Computed values

1. C vacancy near the interface of SiO2 on 4H-SiC(11-20), 3.8 Å into the 4H-SiC from interface 2, at a site bonded to 4 Si: TASK (remark: one site in one model; includes a wider rearrangement of the stack; the carrier is trapped on other atoms nearby; the same calculation in HSE06 missed its lab check) Hubbard U of the defect level, U_eff, with q = -1 as the middle charge state -0.59 eV
2. interstitial O in amorphous In-Ga-Zn oxide (In:Ga:Zn = 10:1:1), at a site where it rests at charge 0 as a peroxide ion, with O bonded to In at 2.29 Å, In at 2.37 Å, and O bonded to Zn at 2.07 Å, In at 2.18 Å, In at 2.30 Å: HSE06 (relaxed in HSE06) (remark: a learned potential made the glass; not checked against measurements, and a related check on crystals missed; one site in one model) effective electron correlation energy (U) -0.03 eV